Calculated properties

Within r2SCAN+rVV10//rev-vdW-DF2, Al-terminated RuAl(100) with an adlayer of Ru atoms (1.07 nm² cell) (remark: not checked against measurements) is found to have an average formation energy per adsorbate with respect to solid Ru, 0.9 adsorbates/nm² of 1.83 eV.
Within RPBE//rev-vdW-DF2, an adlayer of atomic N on Al-terminated Al3Ti(110) (1.4 nm² cell) (remark: not checked against measurements; the surface itself rearranges; lies above a mixture of thinner and denser layers in rev-vdW-DF2; may be far too high, as forms that rebuild the surface were set aside) is found to have an E<sub>f</sub> per adsorbate at 10.7 nm⁻² (average, referenced to N<sub>2</sub>(g)) of -0.95 eV and an E<sub>f</sub> per adsorbate at 13.6 nm⁻² (average, referenced to N<sub>2</sub>(g)) of -0.94 eV.
an adlayer of CHC on Ru/Si-terminated CsCl-type RuSi(110) (0.97 nm² cell) was studied in optB88-vdW//rev-vdW-DF2 (remark: not checked against measurements; the surface itself rearranges; at best metastable in rev-vdW-DF2), where its adsorbate formation energy averaged over the layer, 9.3 nm⁻², with chemical potentials set by CH<sub>4</sub>(g) and H<sub>2</sub>(g) equals 3.84 eV.
Within RPBE//rev-vdW-DF2, an atomic Br adlayer on the Mo/Si-terminated (110) surface of tetragonal MoSi<sub>2</sub> (1.25 nm² cell) (remark: not checked against measurements) is found to have an E<sub>f</sub> per adsorbate at 0.8 nm⁻² (average, referenced to Br<sub>2</sub>(g)) of -1.68 eV, an E<sub>f</sub> per adsorbate at 3.2 nm⁻² (average, referenced to Br<sub>2</sub>(g)) of -1.55 eV, an E<sub>f</sub> per adsorbate at 5.6 nm⁻² (average, referenced to Br<sub>2</sub>(g)) of -1.48 eV, an E<sub>f</sub> per adsorbate at 6.4 nm⁻² (average, referenced to Br<sub>2</sub>(g)) of -1.34 eV and an E<sub>f</sub> per adsorbate at 7.2 nm⁻² (average, referenced to Br<sub>2</sub>(g)) of -1.20 eV.